{"compound": "NbRhPdPt", "space_group": "I-4m2, tetragonal", "method": "r2SCAN", "spectral reflectance R(λ) at 450 nm [%]": 60, "spectral reflectance R(λ) at 550 nm [%]": 55, "spectral reflectance R(λ) at 633 nm [%]": 54, "spectral reflectance R(λ) at 650 nm [%]": 53}